DFT results

r2SCAN gives ScPt6Ag (space group P4/mmm) (+1.6% (001) biaxial strain) an average volume per atom of 15.9 Å³ per atom. PBEsol gives PdPtZnTe6 (space group P312) (same cell size and shape as PdPtNiTe6) a density of states N(E) averaged over approximately EF ± 0.2 eV of 0.460 states/eV per atom. r2SCAN gives Ag2SbGaTe4 (space group C2) (remark: doubtful) a harmonic mean of the directional hole effective masses of 0.489 m₀. r2SCAN predicts that Hf3FeIr2 (space group P4/mmm) (+1.2% (001) biaxial strain) has a strain perpendicular to the (001) plane of -1.256 %. r2SCAN gives Mo2CrRuN4 (space group P-3m1) a lattice constant a of 2.835 Å, a c-axis length of 10.92 Å, a theoretical density of 8.761 g/cm3 and an avg. NN distance rNN of 2.107 Å. r2SCAN+rVV10 gives ReTe2 (space group P-6m2) a lowest Γ-point phonon frequency excluding acoustic modes (imaginary reported as negative) of 13.72 cm^-1. OFR2 gives HfTaW2C4 (space group C2/m) (+1.6% biaxial strain in the (001) plane) an average volume per atom of 11.3 Å³ per atom. PET-OMAD-S (machine-learned potential) gives Cu6InSn (space group P-6m2) an average volume per atom of 13.7 Å³ per atom. mBJ predicts that Ca3MgS4 (space group Cmmm) has a strong-absorption onset (α = 10 μm⁻¹) of 4.480 eV, a reflectance at 589 nm of 14.04 %, a RI at 589 nm of 2.198, an absorption index k at 589 nm of 0.000, a RI at 193 nm of 2.521 and an absorption index k at 193 nm of 1.203. rev-vdW-DF2 gives CN6O (space group Pnma) (remark: doubtful) an electron band mass of 3.17 m₀. rVV10 gives Pd2TeSeO6 (space group Cm) (+2% uniaxial strain along [010], other dimensions held) a total energy per atom referenced to zero strain of 2.581 meV per atom and a uniaxial stress (+ tensile, − compressive) of 2.659 GPa. PET-OMat-S (machine-learned potential) predicts that Mg3Sn2S2Te3 (space group R3m) has a G_VRH of 18.49 GPa, an E_Hill of 49.07 GPa, a second-order elastic constant C11 of 69.30 GPa, a second-order elastic constant C12 of 39.52 GPa, a second-order elastic constant C13 of 32.51 GPa and a second-order elastic constant C33 of 78.29 GPa. PBEsol predicts that BaCuSF (space group P4/nmm) (remark: without LO-TO splitting) has a highest phonon wavenumber at q = 0 (without LO–TO splitting) of 298 cm^-1. SevenNet-l3i5 (machine-learned potential) predicts that Nb5CuAl4 (space group P4/mmm) has an average volume per atom of 16.5 Å³ per atom. rSCAN predicts that RbMgSb (space group P4/nmm) has a computed min. direct gap of 1.519 eV. r2SCAN+D3(BJ) gives C2N2S2Se (space group Pnma) (+3.6% (001) biaxial strain, out-of-plane dimension fixed) an avg. NN distance rNN of 1.463 Å, a smallest first-neighbour distance of carbon of 1.163 Å and a longest C–neighbour distance in the first coordination sphere of 1.163 Å.